Computed values

According to DFT-PBEsol, the (010) surface of PdNiGeSi (space group Pmc21) (17.7 Å film) has a surface energy γ of 1.85 J/m².